Calculated properties

- CoLiCs₂C₆N₆ in Fm-3m, neutral N-on-C antisite (N_C), 32-atom cell, from the pure elements: DFT (LDA) (remark: doubtful: it includes the strain energy of another functional's geometry) defect formation energy -0.15 eV
- InZr₂S₄ in P2/m: MS1 density of states within about 0.4 eV of the Fermi level 0.340 states/eV per atom
- ordered Sn₀.₂₅Si₀.₇₅ in P3m1, neutral Sn monovacancy (V_Sn) (site 2 of 3), 36-atom cell, Si-rich: DFT (LDA) (remark: doubtful: it includes the strain energy of another functional's geometry) defect formation energy 3.70 eV
- GaInNAs in R3m, (11-20) surface, 9.3 Å film: TM electron affinity 4.49 eV
- Ga₃In₅P₆Sb₂ in Fmm2, neutral Sb monovacancy (V_Sb), 32-atom cell: GAM (remark: doubtful: the moment doesn't fit the electron count, so bands are partly filled on this k-mesh) net spin moment of the cell 0.734 μB, largest spin moment on one atom 0.109 μB
- Ru₂WTa₃ in P4/mmm, (101) surface, 12.0 Å film: DFT-HSE06 (remark: doubtful: it includes the strain energy of another functional's geometry) surface energy 3.34 J/m²
- Ag₃Mg in P6₃/mmc: AM05 (remark: doubtful: it includes the strain energy of another functional's geometry) energy of formation -0.16 eV per atom
- VCr6 in C2/m: BEEF-vdW density of states within about 0.4 eV of the Fermi level 0.686 states/eV per atom